DFT results

Q: What does DFT (r2SCAN) give for monoclinic In4BAs2PSb2 (space group Cm) ((001) biaxial strain, ε = -2.4%)?
A: The energy relative to the unstrained cell is 10.84 meV/atom and the mean in-plane stress, positive in tension is -2.762 GPa.

Task: estimate the vdW-DF2 result for orthorhombic CaMg2CdO4 (space group Cmmm) ((001) biaxial strain, ε = +3%).
Answer: energy relative to the unstrained cell 17.30 meV/atom and mean in-plane stress, positive in tension 6.936 GPa

Task: estimate the GFN1-xTB (tight binding) result for TiSi4C5 (space group I-4) (+1.2% biaxial strain in the (001) plane).
Answer: energy relative to the unstrained cell 2.673 meV/atom and mean in-plane stress, positive in tension 3.144 GPa

Q: What does DFT-PBEsol give for rhombohedral CsLaTe2 (space group R3m) (under uniaxial strain of -2.4% in the [11-20] direction)?
A: The energy relative to the unstrained cell is 2.648 meV/atom and the uniaxial stress, positive in tension is -0.785 GPa.

Q: What does DFT (r2SCAN) give for antifluorite Ca2Sn (under uniaxial strain of -2% in the [001] direction)?
A: The energy relative to the unstrained cell is 2.989 meV/atom and the uniaxial stress, positive in tension is -1.299 GPa.

Q: What does modified Tersoff (force field) give for Si-III ((111) biaxial strain, ε = -0.5%)?
A: The energy relative to the unstrained cell is 0.290 meV/atom and the mean in-plane stress, positive in tension is -0.566 GPa.

Q: What does EAM (force field) give for Cu2Co2PtNi (space group P4/mmm) (+1% biaxial strain in the (001) plane, other dimensions held)?
A: The energy relative to the unstrained cell is 2.296 meV/atom and the mean in-plane stress, positive in tension is 3.051 GPa.

Task: estimate the SCAN result for trigonal GaBAs2 (space group P3m1) (+2.4% (0001) biaxial strain, out-of-plane dimension fixed).
Answer: energy relative to the unstrained cell 14.21 meV/atom and mean in-plane stress, positive in tension 4.921 GPa